Computed values

sapphire (alumina), aluminum-site calcium adjacent to aluminum-site hafnium (CaAl–HfAl), charge +2, spin 1, about C1 symmetry, nucleus: Al with 6 O at 1.79 to 2.16 Å, 5.86 Å from the atom with the most spin by HSE (remark: the isotropic part lacks core polarization) => smallest-magnitude principal value of the ²⁷Al hyperfine tensor -11.5 MHz, intermediate-magnitude principal value of the ²⁷Al hyperfine tensor -12.1 MHz, largest-magnitude principal value of the ²⁷Al hyperfine tensor -12.4 MHz